At the r2SCAN on HSE06 geometries level, Cu on Zn's site in wurtzite ZnO in P63mc (charge 0, spin 1/2, about Cs symmetry, nucleus: Zn with 4 O at 1.97 to 1.98 Å, 3.22 Å from the atom with the most spin, mean of 2 alike) (remark: its structure isn't quite that of the measured centre) shows a CQ(⁶⁷Zn) of 2.06 MHz and a site spin magnetisation (Voronoi-cell integration) of 0.004 electrons.

According to HSE, the vacancy-N pair (V_{Zn}–N_{O}) in indium gallium zinc oxide in P2/m (Ga and Zn ordered in rows, charge -2, spin 1/2, on the O site with 2 Ga and 2 Zn at a mean 2.03 Å, about Cs symmetry, nucleus: Zn with 1 N at 1.95 Å and 4 O at 2.00 to 2.15 Å, 1.95 Å from the atom with the most spin) has a CQ(⁶⁷Zn) of -18.3 MHz, a η_EFG of 0.02, a site spin magnetisation (Voronoi-cell integration) of 0.002 electrons, a s-projected spin magnetization within the atom's PAW sphere of -0.007 electrons, an atomic p spin population ρp (PAW sphere) of -0.005 electrons and a Nd↑ − Nd↓ in the atom's PAW sphere of 0.011 electrons.

At the HSE level, the Zn-Al pair (Zn_{Si}–Al_{Si}) in diamond cubic elemental silicon in Fd-3m (charge 0, spin 1/2, about Cs symmetry, nucleus: Zn with 3 Si at 2.32 to 2.39 Å and 1 Al at 2.88 Å, part of the defect, 2.39 Å from the atom with the most spin) (remark: the cell is far too small for this state) shows a CQ(⁶⁷Zn) of 57.8 MHz, a η_EFG of 0.58, a site spin magnetisation (Voronoi-cell integration) of 0.088 electrons, a s-projected spin magnetization within the atom's PAW sphere of -0.002 electrons, an atomic p spin population ρp (PAW sphere) of 0.047 electrons and a Nd↑ − Nd↓ in the atom's PAW sphere of 0.006 electrons.